Simulation summary

According to rev-vdW-DF2, ruthenium replacing hafnium (RuHf) (15-fold site) in orthorhombic Hf₃AlN (Cmcm) (on 1 of 18 sublattice sites) has a density of states within about 0.4 eV of the Fermi level of 0.489 states/eV per atom. At the rev-vdW-DF2 level, triclinic WCr₅ (P1̄) shows a density of states within about 0.4 eV of the Fermi level of 0.795 states/eV per atom. According to rev-vdW-DF2, antimony replacing tin (SbSn) in cubic Au₄Sn₃ (I4̄3d) (on 1 of 12 sublattice sites) has a density of states within about 0.4 eV of the Fermi level of 0.365 states/eV per atom. At the BLYP level, tetragonal Ta₂PtCoCu₂Al₂ (P4̄m2) shows a density of states within about 0.4 eV of the Fermi level of 0.374 states/eV per atom. According to HSE06 hybrid DFT, Br substituting for Te in Ag2ZnGeTe4 (I-42m) (1 in 16) has a density of states within about 0.4 eV of the Fermi level of 0.225 states/eV per atom. According to HSE06 hybrid DFT, platinum replacing gold (PtAu) in hexagonal Y₃Au₂Al₃ (P6̄2m) (Pt doping level: 25%) has a density of states within about 0.4 eV of the Fermi level of 0.530 states/eV per atom. According to r2SCAN meta-GGA, barium replacing calcium (BaCa) (next to 6 Ge) in hexagonal CaInGe (P6₃/mmc) (on 1 of 12 sublattice sites) has a density of states within about 0.4 eV of the Fermi level of 0.194 states/eV per atom. According to DFT (PBEsol), neutral antisite aluminum on the palladium sublattice (AlPd) in tetragonal La₂Ir₃PdAl₄ (P4̄m2) (40 atoms per supercell) has a density of states within about 0.4 eV of the Fermi level of 0.656 states/eV per atom.